Calculated properties

chalcopyrite silver aluminum telluride (gap: HSE06, wavelength: 589, thickness: 500) was studied in an independent-particle absorption spectrum with spin-orbit coupling (PBE, with HSE06's shift), where its theoretical height of the onset of absorption above the band gap with spin-orbit coupling equals 0.10 eV, its spread of the onset of absorption between polarisations with spin-orbit coupling equals 0.13 eV, its absorption coefficient at 589 nm with spin-orbit coupling equals 1.39 per μm, its limiting solar efficiency of a film 500 nm thick with spin-orbit coupling equals 20.5 %, its refractive index at 589 nm with spin-orbit coupling equals 3.19 and its birefringence at 589 nm with spin-orbit coupling equals 0.032. Within an independent-particle absorption spectrum with spin-orbit coupling (PBE, with HSE06's shift), Pb2OF2 (Pnma) (gap: HSE06, wavelength: 589, thickness: 500) is found to have a theoretical height of the onset of absorption above the band gap with spin-orbit coupling of 0.03 eV, a spread of the onset of absorption between polarisations with spin-orbit coupling of 0.67 eV, an absorption coefficient at 589 nm with spin-orbit coupling of 0.00 per μm, a limiting solar efficiency of a film 500 nm thick with spin-orbit coupling of 0.4 %, a refractive index at 589 nm with spin-orbit coupling of 2.20 and a birefringence at 589 nm with spin-orbit coupling of 0.107. Within an independent-particle absorption spectrum with spin-orbit coupling (PBE, with HSE06's shift), Tl2Au4Se3 (Pmmn) (gap: HSE06, wavelength: 589, thickness: 500) is found to have a theoretical height of the onset of absorption above the band gap with spin-orbit coupling of 0.11 eV, a spread of the onset of absorption between polarisations with spin-orbit coupling of 0.26 eV, an absorption coefficient at 589 nm with spin-orbit coupling of 14.91 per μm, a limiting solar efficiency of a film 500 nm thick with spin-orbit coupling of 30.1 %, a refractive index at 589 nm with spin-orbit coupling of 4.74 and a birefringence at 589 nm with spin-orbit coupling of 0.883. Lu2AgAuTe4 (P21) (gap: HSE06, wavelength: 589, thickness: 500) was studied in an independent-particle absorption spectrum with spin-orbit coupling (PBE, with HSE06's shift), where its theoretical height of the onset of absorption above the band gap with spin-orbit coupling equals 0.46 eV, its spread of the onset of absorption between polarisations with spin-orbit coupling equals 0.05 eV, its absorption coefficient at 589 nm with spin-orbit coupling equals 5.33 per μm, its limiting solar efficiency of a film 500 nm thick with spin-orbit coupling equals 21.4 %, its refractive index at 589 nm with spin-orbit coupling equals 4.00 and its birefringence at 589 nm with spin-orbit coupling equals 0.567. LaLuS3 (Cmcm) (gap: HSE06, wavelength: 589, thickness: 500) was studied in an independent-particle absorption spectrum with spin-orbit coupling (PBE, with HSE06's shift), where its theoretical height of the onset of absorption above the band gap with spin-orbit coupling equals 1.08 eV, its spread of the onset of absorption between polarisations with spin-orbit coupling equals 0.06 eV, its absorption coefficient at 589 nm with spin-orbit coupling equals 0.05 per μm, its limiting solar efficiency of a film 500 nm thick with spin-orbit coupling equals 6.8 %, its refractive index at 589 nm with spin-orbit coupling equals 2.84 and its birefringence at 589 nm with spin-orbit coupling equals 0.096. IrTe6Br3 (R-3c) (gap: HSE06, wavelength: 589, thickness: 500) was studied in an independent-particle absorption spectrum with spin-orbit coupling (PBE, with HSE06's shift), where its theoretical height of the onset of absorption above the band gap with spin-orbit coupling equals 0.28 eV, its spread of the onset of absorption between polarisations with spin-orbit coupling equals 0.05 eV, its absorption coefficient at 589 nm with spin-orbit coupling equals 16.54 per μm, its limiting solar efficiency of a film 500 nm thick with spin-orbit coupling equals 23.3 %, its refractive index at 589 nm with spin-orbit coupling equals 4.74 and its birefringence at 589 nm with spin-orbit coupling equals 0.669.